At the r2SCAN+rVV10 level, aminated monoclinic HfO2(001), with 3.8 bridging NH2 and 3.8 bridging OH per nm², after replacing 2.8 NH2 per nm² by Cl (1.05 nm² cell) (remark: a rebuilt layer, which a real surface needn't reach; from a provisional projection; the starting surface has a lower form) shows an arithmetic mean of the Cl-Hf ICOHP over added Cl atoms bonded to 1 Hf of -4.94 eV and a mean ICOBI per Cl–Hf bond, added Cl with 1 Hf neighbours of 0.78.